amorphous InGaZnO4 (cooled at 270 K/ps), O atom (bonded to 1 In, 2 Ga and 1 Zn; 2.98 Å from the defect) at an O vacancy holding one H (charge -1; as H on metal; the missing O was bonded to 2 In and 1 Ga; nearest metals In at 1.8 Å, Ga at 2.1 Å, In at 2.4 Å, In at 3.5 Å and Ga at 3.5 Å); DFT-r2SCAN (remark: such values missed their lab check; a learned potential made the glass; it may ionize in a larger cell; metals trap two of the electrons, and in HSE06 such forms are almost never as stable as charge +1); quadrupole coupling C_Q of ¹⁷O 2.88 MHz; field-gradient asymmetry η 0.15